{"compound": "ZrTi2Ni", "space_group": "Cmcm, no. 63", "method": "r2SCAN", "imaginary part of the dielectric constant due to interband transitions at 3 eV": 19, "imaginary part of the dielectric constant due to interband transitions at 5 eV": 8.7}